Calculated properties

HfZr2S6, isolated sheet by PET-MAD-S 1.6 (machine-learned potential) -> highest zone-centre vibration of the computed cell 329.3 cm⁻¹
BeGa2Ti3 (P-3m1) by MACE-MPA-0 (machine-learned potential) -> highest zone-centre vibration of the computed cell 374.5 cm⁻¹
KScHfSnO6 (Pm) by DFT-PBE -> highest zone-centre vibration of the computed cell 735.0 cm⁻¹
Hf8Zr4Al3Ga (Fmm2) by PET-OMat-S (machine-learned potential) -> highest zone-centre vibration of the computed cell 241.8 cm⁻¹, energy of mixing from Hf2ZrAl and Hf2ZrGa in the Pmm2 structure 1.347 meV/atom
GeLuScTiO6 (R3) by DFT (LDA) -> highest zone-centre vibration of the computed cell 682.8 cm⁻¹, energy of mixing from GeSc2TiO6 and GeLu2TiO6 in the R3 structure -7.225 meV/atom
Cd4SeS2Te (Pmm2) by DFT (r2SCAN) -> highest zone-centre vibration of the computed cell 277.5 cm⁻¹, energy of mixing from Cd4Se3Te and Cd4S3Te in the Pmm2 structure 5.285 meV/atom
Ca2TiSnO6 (P4/mmm) by DFT-PBEsol -> highest zone-centre vibration of the computed cell 843.4 cm⁻¹
Pt4Si3Ge (Pm) by PET-OMat-S (machine-learned potential) -> highest zone-centre vibration of the computed cell 392.1 cm⁻¹, energy of mixing from PtSi and PtGe in the Pnma structure 5.029 meV/atom
ZnCdTe2 (P-4m2) by DFT (r2SCAN) -> highest zone-centre vibration of the computed cell 168.9 cm⁻¹, energy of mixing from CdTe and ZnTe in the F-43m structure 13.07 meV/atom
MgZnSe2 (P4/mmm) by PET-OMat-S (machine-learned potential) -> highest zone-centre vibration of the computed cell 221.1 cm⁻¹, energy of mixing from MgSe and ZnSe in the Fm-3m structure 7.832 meV/atom
Cd4SeS3 (P-43m) by PET-OMAD-S (machine-learned potential) -> highest zone-centre vibration of the computed cell 271.9 cm⁻¹, energy of mixing from CdSe and CdS in the F-43m structure 4.025 meV/atom
zinc-blende SnC (F-43m) by PET-OMat-S (machine-learned potential) -> highest zone-centre vibration of the computed cell 619.4 cm⁻¹